First-principles data

crystal  symmetry  system  method  result
NiNa$_{5}$SN$_{2}$  P4/mmm, No. 123  -  PBEsol  energy of formation -0.24 eV per atom
CdGeI4  Pm  -2.25% uniaxial strain along [010], other dimensions held  HSE06@PBE  calculated band gap 2.36 eV
NiCoB$_{2}$  Pmn2$_{1}$, No. 31  uniaxial strain ε = -1% along [100]  PBE  lattice constant a 2.954 Å; lattice constant b 5.456 Å; lattice constant c 3.924 Å; density 7.311 g/cm³; mean distance to the nearest neighbour 1.953 Å; shortest distance from Co to its first shell of neighbours 2.093 Å
Ga$_{4}$PN$_{3}$  P-43m, No. 215  -  PBE  lattice constant a 4.801 Å; density 5.282 g/cm³; mean distance to the nearest neighbour 2.057 Å